First-principles data

r2SCAN+SOC gives the (010) surface of Nb4W3 (space group Cm) (8.0 Å film) a work function of 3.84 eV.
r²SCAN predicts that the (11-20) surface of RhCo5Ni intermetallic (space group R3m, no. 160) (t_film = 3.8 Å) has a work function of 4.33 eV.
PBEsol gives the (11-20) surface of iron silicide Fe5Si (space group P-3m1, no. 164) (t_film = 7.9 Å) a work function of 5.01 eV.
r²SCAN gives the (110) surface of CaLa4Ag5 intermetallic (space group P4/mmm, no. 123) (t_film = 10.5 Å) a work function of 2.85 eV.
r2SCAN+SOC gives the (110) surface of NbCu2Zn3 intermetallic (space group P4/mmm, no. 123) (t_film = 4.0 Å) a work function of 4.36 eV.
PBEsol predicts that the (100) surface of Ba2Sr6Ca intermetallic (space group C2/m, no. 12) (t_film = 12.6 Å) has a work function of 2.52 eV.
r²SCAN gives the (100) surface of V2In intermetallic (space group I4/mmm, no. 139) (t_film = 4.7 Å) a work function of 3.63 eV.
PBEsol gives the (100) surface of dysprosium silver antimonide DyAgSb2 (space group P4/nmm, no. 129) (t_film = 4.3 Å) a work function of 4.50 eV.
HSEsol+SOC gives the (010) surface of hafnium tungsten carbide HfW3C4 (space group C2/m, no. 12) (t_film = 6.2 Å) a work function of 4.22 eV.
HSE06 gives the (001) surface of Ti3Nb2C2N3 (space group I4/mmm, no. 139) (t_film = 10.8 Å) (remark: doubtful) a work function of 3.88 eV.
r²SCAN gives the (110) surface of titanium tungsten nitride TiWN (space group I4_1md, no. 109) (t_film = 6.0 Å) a work function of 3.61 eV.
LDA predicts that the (100) surface of Ti2Pd2In intermetallic (space group P4/mbm, no. 127) (t_film = 3.7 Å) has a work function of 4.05 eV.
PBEsol predicts that the (100) surface of RuIr5 (space group Cmmm) (7.6 Å film) has a work function of 5.58 eV.
LDA gives the (110) surface of Sc5GeTe4 (space group I4/m) (12.9 Å film) a work function of 3.63 eV.
r²SCAN gives the (11-20) surface of lanthanum niobium oxide La6NbO12 (space group R-3, no. 148) (t_film = 10.2 Å) a work function of 4.14 eV.
HSE06 gives the (111) surface of calcium magnesium oxide Ca6Mg2O (space group Fm-3m, no. 225) (t_film = 5.8 Å) a work function of 3.32 eV.
PBEsol gives the (001) surface of strontium silver aluminum selenide SrAg2AlSe4 (space group I222, no. 23) (t_film = 11.7 Å) a work function of 5.65 eV.
BLYP gives the (110) surface of CsCl-type TiRu (t_film = 8.6 Å) a work function of 4.22 eV.
PBEsol predicts that the (001) surface of Nb3Ru intermetallic (space group Cmcm, no. 63) (t_film = 6.8 Å) has a work function of 4.52 eV.
PBEsol gives the (111) surface of L12 TiAl3 (space group Pm-3m, no. 221) (t_film = 6.8 Å) a work function of 4.59 eV.
PBEsol gives the (110) surface of Ba2ZnSn intermetallic (space group Fm-3m, no. 225) (t_film = 5.8 Å) a work function of 2.54 eV.
HSE06 predicts that the (11-20) surface of scandium carbide Sc2C (space group P-3m1, no. 164) (t_film = 8.2 Å) has a work function of 2.96 eV.
WC predicts that the (10-10) surface of YAgAl intermetallic (space group P-62m, no. 189) (t_film = 18.6 Å) has a work function of 2.68 eV.
SG4 predicts that the (010) surface of ZrTi4Ir intermetallic (space group C2/m, no. 12) (t_film = 9.0 Å) has a work function of 4.09 eV.